When a neutral In-on-Ga antisite in In3Ga2N5 in Imm2 (30-atom cell) is calculated with r2SCAN, the mean outward shift of the defect site's first shell of neighbours is 0.162 Å and the largest shift of a host atom is 0.169 Å.
We ran r2SCAN on the neutral Bi vacancy in Sr4Bi2Sb in I-42d (28-atom cell) and found that its mean outward shift of the defect site's first shell of neighbours is 0.214 Å and its largest shift of a host atom is 0.283 Å.
We ran r2SCAN on the neutral Zn vacancy in ZnTiN2 in I-42d (40-atom cell) and found that its mean outward shift of the defect site's first shell of neighbours is 0.161 Å and its largest shift of a host atom is 0.162 Å.
We ran r2SCAN on the neutral Pt vacancy (next to 10 Pt and 2 Sb) in Pt8Sb in I4/mmm (27-atom cell) and found that its mean outward shift of the defect site's first shell of neighbours is -0.065 Å and its largest shift of a host atom is 0.115 Å.
When the neutral Ca vacancy in Ca2Cr3O8 in C2/m (26-atom cell) is calculated with r2SCAN, the mean outward shift of the defect site's first shell of neighbours is 0.126 Å and the largest shift of a host atom is 0.246 Å.
When the neutral Co vacancy (next to 6 Co and 6 Pd) in Co2Pd in P-62m (36-atom cell) is calculated with r2SCAN, the mean outward shift of the defect site's first shell of neighbours is -0.023 Å and the largest shift of a host atom is 0.037 Å.
When a neutral As-on-Ge antisite (site 1 of 2) in La8Ge5As in I-4 (28-atom cell) is calculated with r2SCAN, the mean outward shift of the defect site's first shell of neighbours is 0.006 Å and the largest shift of a host atom is 0.022 Å.
When the neutral As vacancy (site 1 of 2) in Ga6PAs5 in P31m (36-atom cell) is calculated with r2SCAN, the mean outward shift of the defect site's first shell of neighbours is -0.167 Å and the largest shift of a host atom is 0.400 Å.
We ran r2SCAN on a neutral Al-on-Ga antisite in Li3AlGa2O6 in C2/m (36-atom cell) and found that its mean outward shift of the defect site's first shell of neighbours is -0.062 Å and its largest shift of a host atom is 0.064 Å.
When the neutral Ga vacancy in ZrCuGa in Imm2 (24-atom cell) is calculated with r2SCAN, the mean outward shift of the defect site's first shell of neighbours is -0.040 Å and the largest shift of a host atom is 0.186 Å.
We ran PBEsol on a neutral Y-on-Fe antisite in Y2Fe3Al in P6_3/mmc (36-atom cell) and found that its mean outward shift of the defect site's first shell of neighbours is 0.143 Å and its largest shift of a host atom is 0.316 Å.
When a neutral Cu-on-Bi antisite (8-fold site) in CuTi2Bi3 in P-4m2 (24-atom cell) is calculated with r2SCAN, the mean outward shift of the defect site's first shell of neighbours is -0.120 Å and the largest shift of a host atom is 0.242 Å.
We ran r2SCAN on the neutral N vacancy (next to 3 Mg and 3 Ta) in Mg5Ta3N8 in R-3m (32-atom cell) and found that its mean outward shift of the defect site's first shell of neighbours is 0.027 Å and its largest shift of a host atom is 0.041 Å.
We ran r2SCAN on the neutral Ba vacancy in BaSb2P in C2/m (32-atom cell) and found that its mean outward shift of the defect site's first shell of neighbours is -0.022 Å and its largest shift of a host atom is 0.216 Å.
When the neutral N vacancy (next to 6 Sc) in ScInN2 in Pmmm (24-atom cell) is calculated with r2SCAN, the mean outward shift of the defect site's first shell of neighbours is 0.089 Å and the largest shift of a host atom is 0.098 Å.
When a neutral Ca-on-Ga antisite in CaAu6Ga2 in P-31m (27-atom cell) is calculated with r2SCAN, the mean outward shift of the defect site's first shell of neighbours is 0.198 Å and the largest shift of a host atom is 0.226 Å.